Calculated properties

| Formula | Space group | Functional | Remark | Calculated blueshift of the absorption onset from the bandgap [eV] | Lowest photon energy with direct absorption coefficient α_dir ≥ 10 μm⁻¹ [eV] | Direct absorption coefficient at 589 nm [per μm] | Theoretical maximum power conversion efficiency of a 0.5 μm thick solar cell from direct absorption [%] |
|---|---|---|---|---|---|---|---|
| rhombohedral Tl4SmY3S8 | R-3m | r²SCAN+rVV10 shifted to the HSE06 gap | 4f levels left out | 1.22 | 3.75 | 0.00 | 1.8 |
| orthorhombic CeRuS3 | Pnma | r²SCAN shifted to the HSE06 gap | - | 0.11 | 1.25 | 45 | 29.1 |
| monoclinic Li2PbGeSe2S2 | C2 | r²SCAN shifted to the HSE06 gap | - | 0.27 | 3.03 | 0.00 | 6.5 |
| tetragonal PrNdZn2Sb2O2 | P4mm | r²SCAN shifted to the HSE06 gap | 4f levels left out | 1.83 | 2.75 | 0.21 | 3.6 |
| orthorhombic Pr3OsO7 | Cmcm | r²SCAN shifted to the HSE06 gap | 4f levels left out | 0.17 | 2.91 | 0.00 | 8.8 |
| Cs3K2CuP2 | R-3m | r²SCAN+rVV10 shifted to the HSE06 gap | - | 0.02 | 2.61 | 0.00 | 19.8 |
| monoclinic BaAl2P2 | P21/c | r²SCAN shifted to the HSE06 gap | - | 0.18 | 2.22 | 6.1 | 25.4 |
| orthorhombic YbReO3 | Pnma | r²SCAN shifted to the HSE06 gap | - | 0.04 | 1.34 | 67 | 31.8 |
| tetragonal ordered TlBr0.5Cl0.5 | P4/mmm | r²SCAN+rVV10 shifted to the HSE06 gap | - | 0.18 | 3.85 | 0.00 | 5.9 |
| orthorhombic CuAlTeS | I212121 | r²SCAN shifted to the HSE06 gap | - | 0.20 | 3.28 | 1.5 | 19.6 |
| BiNpBr6 | C2/m | r²SCAN+rVV10 shifted to the HSE06 gap | - | 0.03 | 2.71 | 0.00 | 8.8 |
| orthorhombic LaAgTe2 | Amm2 | r²SCAN+rVV10 shifted to the HSE06 gap | - | 0.59 | 1.83 | 9.9 | 11.6 |
| monoclinic Na2Cr2TiSe6 | C2/m | r²SCAN shifted to the HSE06 gap | - | 0.22 | 1.50 | 13 | 26.8 |
| SrAg2GeSe4 | Pmn21 | r²SCAN+rVV10 shifted to the HSE06 gap | - | 0.44 | 2.68 | 1.5 | 16.8 |
| monoclinic Cs2Cd2Te2Se | C2/m | r²SCAN+rVV10 shifted to the HSE06 gap | - | 0.08 | 3.12 | 0.00 | 15.2 |
| monoclinic CeYCl5 | P21/m | r²SCAN+U shifted to the HSE06 gap | - | 0.46 | 1.50 | 0.52 | 17.7 |